Calculated properties

tetragonal Co2CaSi2 [I4/mmm, tetragonal], under uniaxial strain of +3% in the [110] direction | HSE06 hybrid DFT | computed electronic band gap: 0.00 eV
Zr2PdAu3 [P4mm] | HSE06 hybrid DFT (remark: without LO-TO splitting) | highest optical phonon frequency at Γ: 213 cm⁻¹
HfCu4ZnAl2 [P4/mmm] | HSE06 hybrid DFT | computed electronic band gap: 0.00 eV
rhombohedral Sb, [1-100]–[0001] shear strain: +1.12% | GGA-PBEsol | min. optical phonon freq. at Γ (imag. as negative): 92.06 cm⁻¹
monoclinic PtNb2Ta2 [Cm, monoclinic] | GGA-PBEsol | DOS within ~0.2 eV of EF: 0.785 states/eV per atom
CaLaIrNi [Amm2] | optB88-vdW (remark: doubtful: it includes the strain energy of another functional's geometry) | E_form: -0.45 eV per atom
monoclinic La6AsP3Se2 [C2, monoclinic] | r2SCAN meta-GGA | a-axis length: 7.464 Å | unit-cell parameter b: 12.97 Å | unit-cell parameter c: 7.461 Å | density ρ: 5.655 g/cm^3 | average nearest-neighbour interatomic distance: 3.004 Å | conventional unit cell angle β: 109.5 °
CdHgSTe [R3m], -2.4% biaxial strain in the (10-10) plane | Stillinger-Weber (force field) (remark: without LO-TO splitting) | highest optical phonon frequency at Γ: 357 cm⁻¹
cubic GaPtHfLi [F-43m, cubic] | B1WC | computed direct band gap: 2.835 eV
tetragonal Al3CaSr2 [P4/mmm, tetragonal], cell parameters taken from Sr2CaMg3 | r2SCAN meta-GGA | computed electronic band gap: 0.00 eV
monoclinic ordered NaInS1.5Se0.5 [C2, monoclinic] | rev-vdW-DF2 | reciprocal of the direction-averaged inverse hole effective mass: 0.615 m_0
orthorhombic Rh6AlHf2Sc3 [Immm, orthorhombic], -3.6% biaxial strain in (010), no Poisson relaxation | DFT-LDA | computed electronic band gap: 0.00 eV
orthorhombic Si2CN4 [Aea2, orthorhombic] | GGA-PBEsol (remark: without LO-TO splitting) | highest optical phonon frequency at Γ: 2307 cm⁻¹
monoclinic ordered Mg0.25Hg0.75S [C2/m, monoclinic] | HSE06 hybrid DFT | computed direct band gap: 1.737 eV
monoclinic Al3In4P6As [Cm, monoclinic] | PET-MAD-S 1.6 (machine-learned potential) | E_form: -0.51 eV per atom
cubic ordered Sr0.5Ca0.5Sc2O4 [F-43m, cubic] | GGA-PBEsol | min. optical phonon freq. at Γ (imag. as negative): 154.9 cm⁻¹
rhombohedral Ni3Li2Si [R-3m, rhombohedral] | GGA-PBEsol (remark: without LO-TO splitting) | highest optical phonon frequency at Γ: 468 cm⁻¹
rhombohedral ordered Cd0.4Hg0.4Zn0.2Se [R3m, rhombohedral] | Stillinger-Weber (force field) | C44: 19.95 GPa | Poisson's ratio (Voigt–Reuss–Hill average): 0.308 | longitudinal wave velocity of the polycrystalline aggregate: 3.607 km s⁻¹ | transverse acoustic velocity vT in polycrystalline form: 1.901 km s⁻¹ | elastic Debye temperature θD: 211.6 K
BaMgPH [P3m1] | DD-RSH-CAM | computed electronic band gap: 2.68 eV
tetragonal AgPtIn2 [P4/mmm, tetragonal] | GGA-PBEsol | bulk modulus B: 108 GPa
cubic ordered Al0.75In0.25Se [Pm-3m, cubic] | optB88-vdW | min. optical phonon freq. at Γ (imag. as negative): 50.77 cm⁻¹
tetragonal MoBaN2 [P4/nmm, tetragonal] | vdW-DF-cx | DOS within ~0.2 eV of EF: 0.937 states/eV per atom
In4PSb3 [R3m] | GGA-PBEsol | C33: 87.32 GPa | C44: 19.50 GPa | Poisson's ratio (Voigt–Reuss–Hill average): 0.299 | empirical Vickers hardness estimate: 3.259 GPa | longitudinal wave velocity of the polycrystalline aggregate: 3.698 km s⁻¹ | transverse acoustic velocity vT in polycrystalline form: 1.979 km s⁻¹
Cs2KNaOAt2 [Immm] | HSE12s+SOC | computed electronic band gap: 2.55 eV
tetragonal CuRhZrSi2 [I-4m2, tetragonal] | PET-OMat-S (machine-learned potential) | bulk modulus B: 163 GPa
monoclinic Sr6SbAs2Br3 [C2/m, monoclinic] | GGA-PBEsol (remark: doubtful) | conduction-band effective mass: 0.23 m_0
trigonal PtSnS2Se2 [P-3m1, trigonal], (0001) in-plane biaxial strain of -2% | r2SCAN+D3(BJ) | min. optical phonon freq. at Γ (imag. as negative): 23.32 cm⁻¹
triclinic IrCdRbBrCl5 [P1, triclinic] | HSE06 hybrid DFT | E_form: -1.19 eV per atom
rhombohedral HAlO2 [R3m, rhombohedral] | HSE06 hybrid DFT | computed electronic band gap: 7.84 eV
hexagonal Rh2Cr [P6_3/mmc, hexagonal], +2% biaxial strain in (11-20), no Poisson relaxation | GGA-PBEsol | DOS within ~0.2 eV of EF: 0.834 states/eV per atom | strain-induced change in total energy: 20.26 meV atom⁻¹ | mean biaxial stress (tension positive): 11.94 GPa
monoclinic ordered Sr2AsCl0.5Br0.5 [P2/m, monoclinic], +2% biaxial strain in (100), no Poisson relaxation | GGA-PBEsol (remark: without LO-TO splitting) | highest optical phonon frequency at Γ: 167 cm⁻¹
tetragonal ordered In0.25Ga0.25Al0.5N [P-42m, tetragonal], under 2.5 GPa pressure | r2SCAN meta-GGA | a-axis length: 4.540 Å | unit-cell parameter c: 4.536 Å | density ρ: 5.232 g/cm^3 | average nearest-neighbour interatomic distance: 1.935 Å | minimum first-shell distance around Al: 1.901 Å | d_max from Al to its first coordination shell: 1.901 Å